Computed values

chalcopyrite AgAlTe2, Ag_i center, defect formation energy minimized over growth conditions by r2SCAN+rVV10 with HSE06 band edges -> formation energy with Fermi level at valence band top (charge +1) 0.13 eV, formation energy with Fermi level at valence band top (charge -1) 3.71 eV, formation energy with Fermi level at valence band top (charge -2) 6.55 eV
rhombohedral Ag2Ta4O11 [R-3c], Ta_i center by r2SCAN with HSE06 band edges (remark: further charges may be stable) -> unpaired electrons (charge +5) 0.00, unpaired electrons (charge +4) 1, unpaired electrons (charge +3) 0.00, unpaired electrons (charge +2) 1, unpaired electrons (charge +1) 0.00
SrGd1.25Y0.75O4 [Pnma], random alloy by r2SCAN -> mean sizes of spin moments in atomic spheres (Gd) 6.84 μB
Re6Se7I4 [R3c], I vacancy, site 6a at 0 0 0.14 by HSE06 -> transition level above valence band (+1/0) 0.41 eV, transition level below conduction band (+1/0) 2.08 eV, transition level above valence band (0/-1) 1.13 eV, transition level below conduction band (0/-1) 1.36 eV
Cu2BeGeTe4 [I-4], (103) surface, ending in Cu over Te, from the bulk band edges by r2SCAN+rVV10 -> ionization energy 5.28 eV
CaPdSn2 [Cmcm], (010) surface, ending in Ca over 2 Sn by r2SCAN -> work function 3.00 eV
pyrochlore Sc2Si2O7 [Fd-3m], interstitial Sc by r2SCAN with HSE06 band edges (remark: further charges may be stable) -> zero phonon line (hole capture at charge +2) 3.78 eV, relaxation energy (hole capture at charge +2) 0.68 eV, mean phonon energy (hole capture at charge +2) 85 meV, lower bound on the Huang Rhys factor (hole capture at charge +2) 8.1, classical barrier to nonradiative capture (hole capture at charge +2) 3.51 eV, emission peak if radiative (hole capture at charge +2) 3.10 eV
Pd21Ge8 [I41/a], (110) surface, ending in Pd over Ge by r2SCAN -> work function 4.66 eV
cubic LaCu3Ru4O12 [Im-3], V_O[0] center, O-rich conditions by r2SCAN -> formation energy 3.67 eV
CaBe2Ge2-type SrPd2Sb2 (101), Sr-terminated, with Sr beneath and, on the other side, PdSb-terminated, with PdSb and PdSb beneath by r2SCAN -> mean surface energy 0.80 J/m², mean tensile surface stress averaged over directions 0.8 N/m
orthorhombic LaCuHf2N4 [Cmcm], La_Hf center, atomic chemical potentials pinned by the products of host decomposition by r2SCAN with HSE06 band edges -> formation energy with Fermi level in mid gap 1.21 eV
tetragonal Pd4Se (100) [P-421c], Pd-terminated, with Pd and Pd beneath and, on the other side, Se-terminated, with Pd beneath by r2SCAN -> mean surface energy 1.19 J/m², mean tensile surface stress averaged over directions 1.4 N/m
HoAl3(BO3)4 [R32], Al on Ho's site by r2SCAN with HSE06 band edges -> unpaired electrons outside 4f shells (charge 0) 0.00, unpaired electrons outside 4f shells (charge -1) 1, unpaired electrons outside 4f shells (charge -2) 0.00
orthorhombic Ag2SnSe3 [Imm2], Se_i center, defect formation energy minimized over growth conditions by r2SCAN+rVV10 with HSE06 band edges (remark: further charges may be stable) -> formation energy with Fermi level in mid gap 0.98 eV
tetragonal CdZnTe2 [I-42d], H_i center by r2SCAN+rVV10 with HSE06 band edges -> transition level above valence band (+1/-1) 1.00 eV, transition level below conduction band (+1/-1) 0.88 eV
orthorhombic Tb2Ni2In (001) [Cmmm], terminated by half a layer of Tb, with Ni2In beneath by r2SCAN -> work function 3.05 eV
Cs4Mg3H10 [Cmce], Cu on Mg's site, site 4a at 0 0 0 by DD-RSH-CAM (remark: further charges may be stable) -> transition level above valence band (0/-1) 3.90 eV, transition level below conduction band (0/-1) 1.75 eV
hexagonal ScAuSi (10-11) [P-6m2], terminated by half a layer of Au, with Si beneath by r2SCAN -> work function 3.69 eV
monoclinic Sc3SiSe2 (131) [C2/c], Sc3SiSe2-terminated, with Sc3SiSe2 beneath by r2SCAN -> surface energy 0.67 J/m²
orthorhombic MgSeO4 [Cmcm], V_O center, Wyckoff site 8f, x = 0, y = 0.24, z = 0.04, chemical potentials fixed by the decomposition phases by r2SCAN with HSE06 band edges (remark: further charges may be stable) -> formation energy with Fermi level in mid gap 0.47 eV
monoclinic Sr3Pd2Sb4 (001) [C2/m], Sb-terminated, with Sr beneath by r2SCAN+rVV10 -> work function 4.15 eV
anatase TiO2, Al_Ti-N_O associate by r2SCAN (remark: Al_Ti–N_O(+6) may not be converged) -> transition level above valence band (+6/+4) 1.04 eV
trigonal SrZn2N2 (0001) [P-3m1], Zn-terminated, with N beneath, from the bulk band edges by r2SCAN -> ionization energy 4.16 eV
monoclinic Ba2TiO4 [P21/c], V_O center, 4e site (0.33, 0.24, 0.81) by r2SCAN with HSE06 band edges (remark: further charges may be stable) -> emission width at 300 K (hole capture at charge +1) 0.78 eV